[r2SCAN] PdAu2In2 (space group P-3m1), on the lattice of CoAu2In2: mean distance to the nearest neighbour = 2.730 Å, mean distance from the Pd site to its 6 nearest neighbours = 2.808 Å
[r2SCAN+D3(BJ)] As4Se2S3 (space group C2/c), -3.6% uniaxial strain along [100], other dimensions held: mean distance to the nearest neighbour = 2.298 Å, shortest distance from Se to its first shell of neighbours = 2.353 Å, longest distance from Se to its first shell of neighbours = 2.442 Å
[r2SCAN] orthorhombic HfCoGe (space group Pnma, orthorhombic), +2.4% biaxial strain parallel to (001), zero out-of-plane strain: mean distance to the nearest neighbour = 2.518 Å, shortest distance from Co to its first shell of neighbours = 2.415 Å, longest distance from Co to its first shell of neighbours = 2.495 Å
[HSE06] orthorhombic BaCa₅ZrO₈ (space group Immm, orthorhombic), using the BaSr₅ZrO₈ cell parameters: mean distance to the nearest neighbour = 2.360 Å, mean distance from the Ca site to its 6 nearest neighbours = 2.568 Å
[r2SCAN] monoclinic YScN₂ (space group C2/m, monoclinic), -4.5% axial strain along [010] at fixed cross-section: mean distance to the nearest neighbour = 2.273 Å, shortest distance from Y to its first shell of neighbours = 2.298 Å, longest distance from Y to its first shell of neighbours = 2.419 Å
[PBEsol] cubic NbNi₇ (space group Fm-3m, cubic): mean distance to the nearest neighbour = 2.510 Å, lattice constant a = 7.100 Å, mean distance from the Ni site to its 12 nearest neighbours = 2.510 Å
[r2SCAN] tetragonal InSc₂CSn (space group P4/mmm, tetragonal), using the AgSc₂CSn cell parameters: mean distance to the nearest neighbour = 2.423 Å, mean distance from the In site to its 2 nearest neighbours = 2.220 Å
[r2SCAN] monoclinic Ba₃SrCu₄O₈ (space group Cm, monoclinic), +3% biaxial strain parallel to (010), zero out-of-plane strain: mean distance to the nearest neighbour = 2.111 Å, shortest distance from Cu to its first shell of neighbours = 1.893 Å, longest distance from Cu to its first shell of neighbours = 2.035 Å
[HSE06] orthorhombic Ge₂N₂O (space group Cmc2₁, orthorhombic), [100]–[010] shear strain: +2.25%: mean distance to the nearest neighbour = 1.778 Å, shortest distance from N to its first shell of neighbours = 1.817 Å, longest distance from N to its first shell of neighbours = 1.831 Å
[PBEsol] TlFeCl6 (space group R-3), spins up-up-down: mean distance to the nearest neighbour = 2.395 Å
[r2SCAN] rhombohedral Fe₃Cu₄ (space group R3, rhombohedral), using the Fe₃Ni₄ cell parameters: mean distance to the nearest neighbour = 2.464 Å, mean distance from the Cu site to its 12 nearest neighbours = 2.508 Å
[PBEsol] cubic Mg₆MnO₈ (space group Fm-3m, cubic), +1% axial strain along [001] at fixed cross-section: mean distance to the nearest neighbour = 2.009 Å, shortest distance from O to its first shell of neighbours = 1.912 Å, longest distance from O to its first shell of neighbours = 2.120 Å
[r2SCAN] Hf2CrNi (space group P4/mmm), on the lattice of Hf2CrPt: mean distance to the nearest neighbour = 2.812 Å, mean distance from the Ni site to its 14 nearest neighbours = 2.998 Å
[r2SCAN] tetragonal CuAg₄Zn₄ (space group I4/mmm, tetragonal), using the AuAg₄Zn₄ cell parameters: mean distance to the nearest neighbour = 2.712 Å, mean distance from the Cu site to its 12 nearest neighbours = 2.746 Å
[r2SCAN] orthorhombic HfNb₂P (space group Cmcm, orthorhombic), +4.5% biaxial strain parallel to (001), zero out-of-plane strain: mean distance to the nearest neighbour = 2.664 Å, shortest distance from Nb to its first shell of neighbours = 2.598 Å, longest distance from Nb to its first shell of neighbours = 3.271 Å
[r2SCAN] rhombohedral potassium hexafluorophosphate (KPF₆) (space group R-3, rhombohedral), [0001]–[11-20] shear strain: +1.8%: mean distance to the nearest neighbour = 1.771 Å, shortest distance from F to its first shell of neighbours = 1.617 Å, longest distance from F to its first shell of neighbours = 1.618 Å
[r2SCAN] BaCaScNbO6 (space group R3), on the lattice of BaSrScNbO6: mean distance to the nearest neighbour = 2.131 Å, mean distance from the Ca site to its 12 nearest neighbours = 2.903 Å
[HSE06] chalcopyrite magnesium silicon arsenide (space group I-42d, tetragonal), -4.5% biaxial strain parallel to (100), zero out-of-plane strain: mean distance to the nearest neighbour = 2.353 Å, shortest distance from Mg to its first shell of neighbours = 2.531 Å, longest distance from Mg to its first shell of neighbours = 2.533 Å
[r2SCAN] tetragonal La₂Ir₃NiP₄ (space group P-4m2, tetragonal), [110]–[001] shear strain: +2.4% (remark: doubtful: the cells may differ in a second way, such as a distortion that only some of them made, so their differences needn't come from the stated change): mean distance to the nearest neighbour = 2.515 Å, shortest distance from P to its first shell of neighbours = 2.348 Å, longest distance from P to its first shell of neighbours = 2.540 Å
[HSE06] rhombohedral MgAlInGeO₆ (space group R3, rhombohedral), using the MgAlInSnO₆ cell parameters: mean distance to the nearest neighbour = 1.966 Å, mean distance from the Ge site to its 6 nearest neighbours = 1.942 Å
[r2SCAN] monoclinic Ca₂Ir₂Al₇Cd (space group P2/m, monoclinic), using the Ba₂Ir₂Al₇Cd cell parameters: mean distance to the nearest neighbour = 2.685 Å, mean distance from the Ca site to its 13 nearest neighbours = 3.553 Å
[r2SCAN] monoclinic CuCdAlSe₃ (space group Cm, monoclinic), using the CuCdAlS₃ cell parameters: mean distance to the nearest neighbour = 2.317 Å, mean distance from the Se site to its 4 nearest neighbours = 2.376 Å
[PBEsol] full-Heusler ZrCo₂Ga, +2% biaxial strain parallel to (001), zero out-of-plane strain: mean distance to the nearest neighbour = 2.623 Å, shortest distance from Co to its first shell of neighbours = 2.623 Å, longest distance from Co to its first shell of neighbours = 2.623 Å
[PBEsol] orthorhombic Co₃Ni₃Cu₂ (space group Pmn2₁, orthorhombic), [010]–[100] shear strain: +2.25%: mean distance to the nearest neighbour = 2.424 Å, shortest distance from Ni to its first shell of neighbours = 2.414 Å, longest distance from Ni to its first shell of neighbours = 2.508 Å